DFT results

(0001) MgZnScAlSe5 surface (space group R3m, no. 160) by r²SCAN+rVV10 (remark: may be polar) -> γ_surf 0.43 J/m2
(116) InGe2As surface (space group I-42d, no. 122) by r²SCAN+rVV10 -> γ_surf 0.73 J/m2
(011) Cs8CrO5(N3)3F surface (space group P1, no. 1), non-spin-polarized by r²SCAN+rVV10 (remark: perhaps lowered by a distortion) -> γ_surf 0.23 J/m2
Mg2(CH2O2N)(BO3) (space group Ama2), (110) surface by r2SCAN (remark: perhaps lowered by a distortion) -> γ_surf 0.64 J/m2
MgB12H9 (space group P-3m1), (01-11) surface by r2SCAN -> γ_surf 0.71 J/m2
(001) Li3Ni2RuO6 surface (space group Fddd, no. 70) by r²SCAN+U -> γ_surf 1.36 J/m2
(231) W4Al surface (space group I4/m, no. 87) by r2SCAN -> γ_surf 3.25 J/m2
(10-12) Rh2CCl2 surface (space group P-3m1, no. 164) by r2SCAN (remark: perhaps lowered by a distortion) -> γ_surf 0.32 J/m2